Within r²SCAN, Zn substituting for Al at the Σ5 (310)[001] symmetric tilt grain boundary in RuAl with the CsCl structure (segregation site: most compressed Al, boundary area per solute atom = 0.84 nm²) (remark: not checked against measurements) is found to have an energy change on moving the solute from a substitutional site in bulk RuAl to the segregation site of -0.15 eV.